one HF molecule on free-standing graphene with a divacancy whose 4 rim atoms are replaced by O, transition-state structure for through-plane transport
functional: r²SCAN+rVV10
highest harmonic vibrational frequency of the guest (sheet fixed): 3556 1/cm
2nd highest harmonic wavenumber of the guest with the sheet frozen: 995 1/cm
3rd largest harmonic wavenumber from the guest-only partial Hessian (sheet fixed): 682 1/cm
harmonic frequency of the guest's 4th highest mode (frozen sheet): 462 1/cm
harmonic frequency of the guest's 5th highest mode (frozen sheet): 438 1/cm
imaginary frequency along the reaction coordinate with the sheet fixed: 218 1/cm